First-principles data

Formula  Symmetry  System  Functional  Remark  Result
F on O's site in amorphous InGaZnO4  -  at an O site originally bonded to Ga at 1.86 Å, Zn at 1.97 Å, In at 2.21 Å  HSE06 (relaxed in HSE06)  a learned potential made the glass; not checked against measurements; one site in one model; includes a lasting rearrangement of the glass  transition level ε(−/+) measured down from the CBM -0.75 eV
near-interfacial V_O in an amorphous Al2O3/InGa3Zn2O8 bilayer, both layers amorphous  -  6.7 Å into the amorphous InGa3Zn2O8 from interface 2, total charge 0, reaction: the O vacancy + H2 → 2 H on its cations  DFT-r2SCAN  one path at one site in one model; not checked against measurements  initial-state energy on the reaction path, measured from the bare neutral site and isolated H2 0.52 eV; ETS relative to neutral site + H2(g) 1.66 eV; EFS − E(site⁰) − E(H2, gas) 0.82 eV
ZrCl4 adsorbed on α-quartz SiO2(0001) with 9.7 × 10¹⁴ geminal silanols per cm²  -  molecular adsorbate, areal density 0.70 nm⁻²  RPBE-D3//r2SCAN+rVV10  the same calculation in r2SCAN+rVV10 missed its lab check  adsorption energy (negative if bound) -0.70 eV
bare Mo(110)  -  bis(cyclopentadienyl)ruthenium adsorbed, 1.12 nm² cell, gas at 10 Pa  transition-state theory on r2SCAN+rVV10  crowded by its periodic images; the adsorbed molecule has a nearly broken bond  log10 θ_mol,eq (fractional, non-reactive) at 250 °C 0.0
iridium deposition via Ir(CH2CHCH2)3(g) + 9 HCOOH(g) → Ir(s) + 18 CO(g) + 33/2 H2(g)  -  -  RPBE//rev-vdW-DF2  this method missed its lab check, putting depositions too far uphill  electronic contribution to the reaction energy 17.95 eV; Gibbs free energy change at 200 °C for gaseous reactants and products each at 1 bar -2.24 eV; Gibbs free energy change at 300 °C for gaseous reactants and products each at 1 bar -5.58 eV; Gibbs free energy change at 400 °C for gaseous reactants and products each at 1 bar -8.96 eV
polar orthorhombic Hf0.5Zr0.5O2 with Ge substituting for 6.25% of the cations  -  (001) film, -3% epitaxial strain, one Hf15Zr15Ge2O64 SQS supercell  r2SCAN+rVV10  -  effective coordination number of oxygen 3.2; average first-shell bond length of O 2.089 Å
substrate-free HfO2 film with a thickness of 8 cation layers, cut parallel to the (001) plane of the polar Pca21 crystal  -  bulk P ∥ c, 2 H2O/face taken up in a 26 Å² cell, P+ and P− faces as cut  PBEsol on r2SCAN+rVV10 geometries  the same calculation in r2SCAN+rVV10 missed its lab check; the film left that phase as it relaxed, and what it became depends on the search; rough, as the bare film leaves this phase  adsorption energy per H2O relative to the bare film (negative if favorable) -1.379 eV
aluminum arsenide  -  Cl(As) defect, defect charge +2, carrier-phonon scattering not included  r2SCAN + T-matrix and Boltzmann transport  this method missed its lab check on dopants that give free carriers; the defect's scattering is probably a little low; rough, as an atom is too loosely held to be harmonic  lattice heat conductivity for 1 × 10¹⁷ defects per cubic centimetre at 300 K 99.6 W/m·K; κph (T = 300 K, n_def = 1 × 10¹⁸ cm⁻³) 94.0 W/m·K; 300 K lattice thermal conductivity at a defect density of 1E19 cm-3 70.0 W/m·K; lattice thermal conductivity at 300 K for a defect concentration of 1 × 10²⁰ cm⁻³ 25.5 W/m·K; lattice part of the thermal conductivity at 300 K with 1 × 10²¹ defects per cm³ 4.47 W/m·K
hydrolysis of the Si-Si bond in Si(OH)3-SiH3 (a cluster model of silicon) in aqueous solution  -  no further explicit waters, etchant at 1 mol/L, direct path with no adduct  ωB97M-V/SMD//B3LYP-D4  this method missed its lab check  overall free-energy barrier ΔG‡ (25 °C, largest climb from the reactants or any earlier minimum) 146.6 kJ/mol; log10 of the Eyring rate constant per bond (s⁻¹) in pure water at 25 °C -12.9
wurtzite GaN co-doped with Li (12.5% of cation sites) and Ta (12.5% of cation sites)  -  zero stress, one Ga36Li6Ta6N48 special quasirandom structure (SQS)  r2SCAN+rVV10  -  ρ 6.419 g cm⁻³; effective polar-mode frequency perpendicular to the c-axis 495 1/cm; effective polar phonon frequency for E ∥ c 315 1/cm
adsorbed CH3N(CH)CH3 on Ru(0001)  -  -  rev-vdW-DF2  this method missed its lab check; some starts fell apart, so it may be short-lived  formation energy taking CH4(g), NH3(g) and H2(g) as reference states 1.91 eV
aqueous half-reaction [Cu(C2H2O2S)(H2O)3] + e⁻ ⇌ [Cu(C2H2O2S)(H2O)2]⁻ + H2O  -  ligand, in any protonation state: thioglycolate  r2SCAN-D4/SMD//B3LYP-D4 with 12 explicit outer waters  the method's mean absolute error on like measurements is 0.30 V  standard reduction potential vs. SHE -0.17 V
gaseous Ru(allyl)(CO)  -  name: (allyl)(carbonyl)ruthenium  r2SCAN-D4//ωB97X-D3(BJ)  not checked against measurements  IE_v 7.68 eV; adiabatic IP 7.01 eV; vertical electron affinity EA_v 0.91 eV
reaction Al(CH3CH(CH2)CH3)2(EtCp)* → Al(CH3CH(CH2)CH3)2* + (EtCp)* on Al/Ir-terminated IrAl(110)  -  -  harmonic transition-state theory on optB88-vdW//rev-vdW-DF2  the same calculation in rev-vdW-DF2 missed its lab check on barriers; no saddle was found on the path  log10 of the forward rate coefficient in s⁻¹ at 200 °C 10.6; log10 of the forward rate coefficient in s⁻¹ at 300 °C 11.4; log10 of the forward rate coefficient in s⁻¹ at 400 °C 11.9; lg(k_rev/s⁻¹) at 300 °C, site-normalised, unit coverages 6.6; base-10 logarithm of the reactive sticking coefficient at 300 °C 0.0
thermal ALD, film: WSi2, starting surface: tetragonal WSi2(112), Si-terminated, pulse sequence: W(C6H6)2, SiH4  -  doses: 10 Pa for 2 s then 100 Pa for 10 s, with 5 s purges  a mean-field microkinetic model on rev-vdW-DF2 (worse than guessing on published processes)  this model missed its lab check; the model has no sink for the precursor's carbon, so any that stays limits growth; saturation is unsure, as dense layers rebuild the surface; no growth of WSi2, with solid C favoured; that may be false, as this functional puts deposition too far uphill  net number of Si atoms deposited per unit area per cycle at 400 °C 0.00 atoms/nm²; net number of W atoms deposited per unit area per cycle at 400 °C 0.00 atoms/nm²
O_i near the a-HfO2/a-InGaZn4O7 interface  -  3.3 Å into the amorphous InGaZn4O7 from interface 1, bonded to 1 O + 2 Zn at charge 0, bonded to 1 Hf + 3 Zn at charge -2, Fermi level at the VBM of amorphous InGaZn4O7, against O2 molecules  HISS  one site in one model; includes a wider rearrangement of the stack; the defect moves or rebonds away from this site; its depth differs with its charge; not checked against measurements  formation energy (q = -1) 3.17 eV
gas-phase reaction As(vinyl)3 → AsH(vinyl)2 + C2H2  -  -  ωB97M-V//PBE0-D3(BJ)  not checked against measurements  ΔH^‡(298 K), single step 345.3 kJ/mol; single-step barrier height in Gibbs free energy at 298 K and 1 bar 348 kJ/mol; single-step barrier height in Gibbs free energy at 500 K and 1 bar 350 kJ/mol; single-step barrier height in Gibbs free energy at 700 K and 1 bar 352 kJ/mol
polar orthorhombic zirconium dioxide  -  S(O) defect, 4a site, nearest neighbours 3 Zr + 1 O, d_avg = 2.23 Å  DFT-HSE06  this charge state isn't settled  shortest S–Zr bond length, q = -2 2.41 Å; S off-site displacement, q = -2 0.40 Å; shortest S–Zr bond length, q = -4 2.41 Å; S off-site displacement, q = -4 0.25 Å
amorphous oxide with a metal composition of In:Ga:Zn = 1:3:2  -  O atom (bonded to 1 Ga and 3 Zn; 2.94 Å from the defect) at interstitial H (charge -1; as H on metal; nearest metals Zn at 1.7 Å, Zn at 1.7 Å, Zn at 2.4 Å, Zn at 3.1 Å and In at 3.1 Å)  HSE06 on r2SCAN geometries  such values missed their lab check; a learned potential made the glass; usually not the lowest form at this charge; the sign means little, as η is near 1  electric quadrupole coupling constant C_Q of the O-17 nucleus -3.70 MHz
wz-AlN with a cation-site La concentration of 8.33%  -  unstressed, one Al44La4N48 SQS, uniform polarity inversion across the flat-layer hexagonal state  DFT (LDA)  the same calculation in r2SCAN+rVV10 missed its lab check; real films switch at far lower fields  intrinsic coercive field from the maximum slope of the switching path, forward 28.5 MV/cm; intrinsic coercive field from the maximum slope of the switching path, backward 28.0 MV/cm
the reaction CCCCC* → CCCC* + C* on Ru/Si-terminated CsCl-type RuSi(110)  -  -  harmonic transition-state theory on rev-vdW-DF2  this method missed its lab check on barriers; the surface itself rearranges  lg(k_rev/s⁻¹) at 300 °C, site-normalised, unit coverages 1.0
CuAu-I ordered In0.5Ga0.5As  P-4m2  Be(i) migration, an ordered alloy, path: the lowest for long-range travel within one plane, charge +2  DFT-PBEsol  not checked against measurements  activation energy for migration 0.85 eV
amorphous WO3 with 4.1 OH per nm² (a model of tungsten's native oxide)  -  reaction O-H* + MoO2(acac)2 → O-MoO(OH)(acac)2* (MoO2(acac)2 = bis(acetylacetonato)dioxomolybdenum), 1.46 nm² cell, gas at 10 Pa  transition-state theory on r2SCAN+rVV10  this method missed its lab check on sticking probabilities; a lower path may exist; one patch of a glass that a learned potential made; with estimated vibrations  lg(A/s⁻¹) for the forward reaction of the adsorbed reactant, T = 250 °C 11.1; log10 of the forward rate constant from the adsorbed state (s⁻¹) at 250 °C 3.4
the reaction cod* → cyclo[CCH2CH2CHCHCH2CH2CH]* + H* on Si-terminated IrSi(011) (axes b < a < c)  -  cod: 1,5-cyclooctadiene  r2SCAN+rVV10//rev-vdW-DF2  not checked against measurements  ΔrE for separately adsorbed species 0.32 eV
clean α-Al2O3(0001) slab  -  Al atom (in C2H5Al; bonded to C, and to 3 O of the surface) of reacted AlEt3 (split into C2H5Al (on O) and 2 × C2H5 (on Al)), θ = 0.73 nm⁻²  r2SCAN ΔSCF on r2SCAN+rVV10 geometries  its lab check passed, but had no case like this; other products may be lower  XPS chemical shift of Al 2p3/2 from the substrate component 0.04 eV; initial-state part of BE(Al 2p3/2) − BE(substrate Al 2p3/2) -0.10 eV; final-state component of the Al 2p3/2 CLS (referenced to the substrate line) 0.14 eV
3C-SiC  F-43m  P migration by the interstitial mechanism, path: the lowest for long-range travel, charge +1  DFT-r2SCAN  a change of spin could lower the barrier; a rival form or path lies close; not checked against measurements  ΔP_min, lowest principal value of the transition-state elastic dipole tensor less the orientational average of the ground-state one (P > 0 for expansion) -19.7 eV; intermediate principal value of the saddle-point elastic dipole tensor relative to the orientation-averaged ground state (positive = expansive) -14.3 eV; highest principal value of the activation elastic dipole tensor (saddle point minus orientation-averaged ground state, positive for expansion) 8.0 eV
MoSi2  I4/mmm  off-center S on Mo's site  PBEsol + defect scattering theory  not checked against measurements; only the initial slope, as a whole at.% may add far less  orientationally averaged specific residual resistivity (dilute limit) 169 μΩ cm per at.%
RhH(PF3)4/CH3CH2OH thermal ALD process for Rh on Rh(111)  -  doses: 10 Pa for 2 s then 100 Pa for 10 s, with 5 s purges  a mean-field microkinetic model on rev-vdW-DF2 (worse than guessing on published processes)  this model missed its lab check; no growth of Rh, with solid C favoured; that may be false, as this functional puts deposition too far uphill; the precursor alone deposits more if its residues can form a compound; not yet steady  net number of Rh atoms deposited per unit area per cycle at 200 °C 0.012 atoms/nm²
SiHCl3 adsorbed on bare anatase TiO2(101)  -  coverage 0.86 per nm², intact  ωB97M-V//r2SCAN+rVV10  not checked against measurements; at best metastable, as a reacted form is lower in r2SCAN+rVV10  adsorption energy (negative if bound) -0.78 eV
amorphous Si3N4, surface groups: 4.3 NH2/nm² + 4.3 NH/nm²  -  reaction Co(CO)3(NO) → Co(CO)2(NO)* + CO, surface cell area 1.16 nm², p = 10 Pa  transition-state theory on optB88-vdW//r2SCAN+rVV10  r2SCAN+rVV10 missed its lab check on sticking probabilities; its edge-sharing tetrahedra may be unusually reactive; one patch of a glass that a learned potential made; the adsorbed and transition states count from slightly different forms of the surface; the slab has a lower form  log10(r_net / s⁻¹) per site at 150 °C, competing reactions neglected -5.4; log10(r_net / s⁻¹) per site at 250 °C, competing reactions neglected -4.4; log10(r_net / s⁻¹) per site at 350 °C, competing reactions neglected -3.7; log10(r_net / s⁻¹) per site at 450 °C, competing reactions neglected -3.1
CuCl2(001)  -  reaction Cu(CH3CN)* + CH3CN(g) → Cu(CH3CN)2* at a top Cu atom (originally bonded to 4 Cl), 1.67 nm² cell  HSE06-D3(BJ)//r2SCAN+rVV10  not checked against measurements; a lower magnetic state may exist; a state may be metastable; another spin state is close in energy; includes a change of distant moments; its electronic state is in doubt  reaction energy of the ligand's uptake -0.81 eV
180° wall between polar domains on the (31-40) plane of wurtzite CdS  -  IDB* structure, kink-kink separation 3.5 cells, kink-mediated wall motion using the existing kinks  r2SCAN+rVV10  this method missed its lab check  wall-normal expansion 12 pm